1. adlayer of Cp on Si-terminated MnP-type RhSi(011) (axes b < a < c), 1.58 nm² surface supercell: rev-vdW-DF2 (remark: not checked against measurements; a forced packing, past saturation) mean formation energy per adsorbate (5.7 per nm², against CH4(g) and H2(g)) 6.01 eV
2. adsorbed CH2CHCH2 on the (110) surface of molybdenum, 1.12 nm² surface supercell: optB88-vdW//rev-vdW-DF2 (remark: a forced packing, past saturation) mean formation energy per adsorbate (6.2 per nm², against CH4(g) and H2(g)) 2.50 eV, mean formation energy per adsorbate (7.1 per nm², against CH4(g) and H2(g)) 2.88 eV
3. an adlayer of NH on Al/Ni-terminated NiAl(110), 0.94 nm² cell: RPBE//rev-vdW-DF2 (remark: not checked against measurements; the surface itself rearranges; at best metastable in rev-vdW-DF2) mean formation energy per adsorbate (13.8 per nm², against NH3(g) and H2(g)) 0.67 eV
4. adlayer of dmap on Ni/Si-terminated NiSi(111), 1.16 nm² cell, dmap: 1-dimethylamino-2-propoxide: r²SCAN+rVV10//rev-vdW-DF2 (remark: not checked against measurements; may be far too high, as forms that rebuild the surface were set aside) mean formation energy per adsorbate (5.2 per nm², against CH4(g), H2O(g), NH3(g) and H2(g)) 5.18 eV
5. Si-terminated ZrSi2(021) surface with an adsorbed NH layer (lattice constants c < a < b), 0.92 nm² surface supercell: RPBE//rev-vdW-DF2 (remark: not checked against measurements; the surface itself rearranges) mean formation energy per adsorbate (8.7 per nm², against NH3(g) and H2(g)) -0.15 eV, mean formation energy per adsorbate (10.9 per nm², against NH3(g) and H2(g)) -0.10 eV, mean formation energy per adsorbate (13.1 per nm², against NH3(g) and H2(g)) 0.02 eV
6. an adlayer of SiF on Si-terminated C54-TiSi2(111), 1.36 nm² cell: RPBE//rev-vdW-DF2 (remark: not checked against measurements; the surface itself rearranges; at best metastable in rev-vdW-DF2; lies above a mixture of thinner and denser layers in rev-vdW-DF2; may be far too high, as forms that rebuild the surface were set aside) mean formation energy per adsorbate (4.4 per nm², against HF(g), SiH4(g) and H2(g)) -0.95 eV
7. adsorbed NH on the (211) surface of iridium, 1.09 nm² surface supercell: r²SCAN+rVV10//rev-vdW-DF2 (remark: at best metastable in rev-vdW-DF2) mean formation energy per adsorbate (12.8 per nm², against NH3(g) and H2(g)) 0.51 eV
8. NH adsorbed on Al/Ru-terminated RuAl(110), 1.01 nm² surface supercell: r²SCAN+rVV10//rev-vdW-DF2 (remark: not checked against measurements; the slab's lower magnetic state isn't used) mean formation energy per adsorbate (12.8 per nm², against NH3(g) and H2(g)) -0.18 eV
9. an adlayer of atomic C on Al-terminated Al3Ti(110), 1.4 nm² cell: r²SCAN+rVV10//rev-vdW-DF2 (remark: not checked against measurements; the surface itself rearranges; lies above a mixture of thinner and denser layers in rev-vdW-DF2; may be far too high, as forms that rebuild the surface were set aside) mean formation energy per adsorbate (8.6 per nm², against CH4(g) and H2(g)) 1.97 eV
10. N,N'-dimethylacetamidinate adlayer on the (111) surface of copper, 0.9 nm² cell, Me-amd: N,N'-dimethylacetamidinate: rev-vdW-DF2 (remark: not checked against measurements) mean formation energy per adsorbate (1.1 per nm², against CH4(g), NH3(g) and H2(g)) 3.78 eV, mean formation energy per adsorbate (2.2 per nm², against CH4(g), NH3(g) and H2(g)) 3.74 eV, mean formation energy per adsorbate (3.3 per nm², against CH4(g), NH3(g) and H2(g)) 3.91 eV, mean formation energy per adsorbate (4.4 per nm², against CH4(g), NH3(g) and H2(g)) 4.50 eV
11. layer of adsorbed CHC on silicon-terminated CoSi2 (111), 1.12 nm² surface supercell: optB88-vdW//rev-vdW-DF2 (remark: not checked against measurements) mean formation energy per adsorbate (8.1 per nm², against CH4(g) and H2(g)) 3.66 eV
12. an adlayer of C2H5 on Al-terminated θ-CuAl2(001), 1.46 nm² cell: rev-vdW-DF2 (remark: not checked against measurements) mean formation energy per adsorbate (0.7 per nm², against CH4(g) and H2(g)) 0.85 eV, mean formation energy per adsorbate (1.4 per nm², against CH4(g) and H2(g)) 0.83 eV, mean formation energy per adsorbate (2.7 per nm², against CH4(g) and H2(g)) 0.81 eV